a near-interface Si dangling bond with two O and one Si back-bonds at SiO2 on Si(110) (1.4 Å into the amorphous SiO2 from interface 1, total charge 0, reaction: Si• + H2 → Si-H + H) was studied in r2SCAN + harmonic transition-state theory (remark: one path at one site in one model; the released atom ends up bonded, not free; only H's modes are counted; no tunnelling; the same calculation in HSE06 missed its lab check), where its H/D KIE for the forward step at 125 °C equals 4.2, its H/D KIE for the forward step at 400 °C equals 2.7, its reverse H/D kinetic isotope effect at 125 °C equals 2.7 and its reverse H/D kinetic isotope effect at 400 °C equals 1.9.
Within r2SCAN + harmonic transition-state theory, near-interfacial V_O in an amorphous HfO2/InGaZnO4 bilayer, both layers amorphous (2.0 Å into the amorphous InGaZnO4 from interface 2, total charge 0, reaction: the O vacancy + H2 → 2 H on its cations) (remark: one path at one site in one model; only H's modes are counted; no tunnelling; not checked against measurements) is found to have a H/D KIE for the forward step at 125 °C of 3.0, a H/D KIE for the forward step at 400 °C of 2.3, a reverse H/D kinetic isotope effect at 125 °C of 1.7 and a reverse H/D kinetic isotope effect at 400 °C of 1.6.
near-interfacial V_O in an amorphous Al2O3/InGa3Zn2O8 bilayer, both layers amorphous (1.1 Å into the amorphous InGa3Zn2O8 from interface 1, total charge 0, reaction: the O vacancy + H2 → 2 H on its cations) was studied in r2SCAN + harmonic transition-state theory (remark: one path at one site in one model; only H's modes are counted; no tunnelling; not checked against measurements), where its H/D KIE for the forward step at 125 °C equals 4.1, its H/D KIE for the forward step at 400 °C equals 2.7, its reverse H/D kinetic isotope effect at 125 °C equals 3.2 and its reverse H/D kinetic isotope effect at 400 °C equals 2.1.
the •Si≡C3 defect near the interface of SiO2 on polar-face 4H-SiC in model 2 (0.7 Å into the 4H-SiC from interface 1, the Si face, (0001), of 4H-SiC against SiO2, total charge 0, reaction: Si• + H2 → Si-H + H) was studied in r2SCAN + harmonic transition-state theory (remark: one path at one site in one model; only H's modes are counted; no tunnelling; the same calculation in HSE06 missed its lab check), where its H/D KIE for the forward step at 125 °C equals 4.7 and its H/D KIE for the forward step at 400 °C equals 2.8.